Calculated properties

VTiO₄ [I4̄m2, tetragonal]
functional: DFT-PBEsol
density of states within about 0.2 eV of the Fermi energy: 0.542 states/eV per atom
degree of spin polarisation around EF: 92.81 %
maximum local spin moment: 0.958 μ_B

TaTiSn₂O₆ [Pmm2, orthorhombic], +2% biaxial strain in the (001) plane
functional: DFT-PBEsol
density of states within about 0.2 eV of the Fermi energy: 0.349 states/eV per atom
strain energy per atom: 9.441 meV atom⁻¹
mean biaxial stress (tension positive): 6.064 GPa